{"compound": "orthorhombic Mg3AsP", "space_group": "Cmme", "method": "GW (G0W0@PBE)", "computed band gap [eV]": 1.0}